Simulation summary

DFT (PBE) gives ordered GaSb$_{0.5}$P$_{0.5}$ [P$\bar{4}$m2] an energy of mixing from GaSb and GaP in the F-43m structure of 74.70 meV/atom.